Compound & Space group & Functional & Mass density [g/cm3] & Energy above the lowest-energy combination of other phases [meV/atom] & Energy of cohesion [eV/atom] \\
\hline
BaSrAuBi & P4/nmm & r²SCAN & 7.73 & 13 & 3.39 \\